Crystal & Theory & Remark & Result \\
\hline
AlSb with 50% GaSb, doped with 10^17.6 cm⁻³ Zn, grown at 500 °C with anion share 0.27 & HSE (33% exact exchange) defect energies with PBEsol corrections in mass action & - & log10 of the hole concentration in cm⁻³ 17.53 \\
CuI co-doped with 10^15 cm⁻³ Li and 10^19.5 cm⁻³ Ag and grown at 280 °C with an anion share of 1 & VASP (PBEsol with hybrid band edges) & - & log10 of the hole concentration in cm⁻³ 19.28; decimal logarithm of the compensation charge density in cm⁻³ 17.2; log₁₀(solubility/cm⁻³) 21.33; supersaturation Δμ -0.201 eV \\
WS2:Nb ([Nb] = 10^20.7 cm⁻³, growth temperature 800 °C, anion share 0.9) & our DFT code (r²SCAN) & - & log10 of the hole concentration in cm⁻³ 20.70; supersaturation Δμ 0.0183 eV \\
ZnSe:N ([N] = 10^15.87 cm⁻³, growth temperature 1000 °C, anion share 0.45) & HSE (33% exact exchange) defect energies with mass action & - & log10 of the hole concentration in cm⁻³ 15.87; decimal logarithm of the compensation charge density in cm⁻³ 12.87 \\
GaAs:Be ([Be] = 10^19.25 cm⁻³, growth temperature 900 °C, anion share 1) & our DFT code (r²SCAN) & - & log10 of the hole concentration in cm⁻³ 19.24; decimal logarithm of the compensation charge density in cm⁻³ 17.39; log₁₀(solubility/cm⁻³) 20.18; supersaturation Δμ -0.464 eV \\
ZnTe with a ZnSe content of 1%, doped with 10^15.4 P atoms/cm³ and 10^16 Cl atoms/cm³, after growth at 475 °C with anion share 0.45 & VASP (PBEsol) & - & log10 of the hole concentration in cm⁻³ 16.85; acceptor level E_A 0.0453 eV; log₁₀(solubility/cm⁻³) 19.15; supersaturation Δμ 0.348 eV \\
GaP–GaAs alloy (35% GaAs) doped with Be to 10^18.95 cm⁻³ and grown at 1000 °C at anion share 0.45 & VASP (PBEsol) & - & log10 of the hole concentration in cm⁻³ 18.95; acceptor level E_A 0.0326 eV; decimal logarithm of the compensation charge density in cm⁻³ 14.09; supersaturation Δμ -0.827 eV \\
SnO, doped with 10^15.8 cm⁻³ Li, grown at 400 °C with anion share 1 and 10^−2.5 bar of hydrogen, annealed at 275 °C & VASP (PBEsol with hybrid band edges) & hydrogen from H2 or its compound with the anion, whichever gives it the lower chemical potential & log10 of the hole concentration in cm⁻³ 16.28; log₁₀(solubility/cm⁻³) 18.50; supersaturation Δμ -0.389 eV \\
GaP:Cd ([Cd] = 10^17 cm⁻³, growth temperature 900 °C, anion share 0) & VASP (PBEsol) & - & log10 of the hole concentration in cm⁻³ 16.97; supersaturation Δμ -0.287 eV \\
magnesium-doped CuGaO2 with a dopant concentration of 10^19.6 cm⁻³, annealed at 450 °C after growth at 1100 °C, an anion share of 1, a copper share of 1 and a hydrogen partial pressure of 10^−1 bar & our DFT code (r²SCAN) & hydrogen from H2 or its compound with the anion, whichever gives it the lower chemical potential & log10 of the hole concentration in cm⁻³ 20.17; acceptor level E_A 0.452 eV \\
crystal of InAs with zinc doping of 10^19.38 per cm³, thermally annealed at 450 °C following 900 °C growth at anion share 0.58 under hydrogen at 10^−1 bar & VASP (PBEsol) & - & log10 of the hole concentration in cm⁻³ 19.38; decimal logarithm of the compensation charge density in cm⁻³ 16.19; log₁₀(solubility/cm⁻³) 21.09; supersaturation Δμ -0.676 eV \\
4H-SiC, doped with 10^19.2 cm⁻³ Al, grown at 1600 °C with anion share 0.7 & VASP (PBEsol) & - & log10 of the hole concentration in cm⁻³ 18.44; acceptor level E_A 0.160 eV; decimal logarithm of the compensation charge density in cm⁻³ 13.76; log₁₀(solubility/cm⁻³) 20.09; supersaturation Δμ -0.614 eV \\
WS2 incorporating 25% MoS2 and 10^20.62 niobium atoms per cm³, grown at 800 °C with anion share 1 under a hydrogen pressure of 10^−4 bar and subsequently heat-treated at 675 °C & our DFT code (r²SCAN) & hydrogen from H2 or its compound with the anion, whichever gives it the lower chemical potential & log10 of the hole concentration in cm⁻³ 20.62; supersaturation Δμ 0.0981 eV \\
ZnTe, doped with 10^19.7 cm⁻³ Li, grown at 1000 °C with anion share 0.9 & VASP (PBEsol) & - & log10 of the hole concentration in cm⁻³ 19.75; acceptor level E_A 0.0447 eV; decimal logarithm of the compensation charge density in cm⁻³ 17.54; log₁₀(solubility/cm⁻³) 21.11; supersaturation Δμ -0.411 eV \\
GaAs with 25% GaP, doped with 10^19.3 cm⁻³ Zn, grown at 1000 °C with anion share 0.6 & HSE (33% exact exchange) defect energies in mass action & - & log10 of the hole concentration in cm⁻³ 19.15; log₁₀(solubility/cm⁻³) 20.19; supersaturation Δμ -0.437 eV \\
Ga-doped Ge (10^20.29 cm⁻³) grown at 550 °C & HSE (25% exact exchange in Si, 33% in Ge) defect energies with mass action & - & log10 of the hole concentration in cm⁻³ 20.29 \\